La(CO3)F (P-62c): calculated and measured properties

Bulk modulus: calculated: r2SCAN 107 GPa | experiment: 105 GPa (bastnäsite, Birch-Murnaghan compression fit)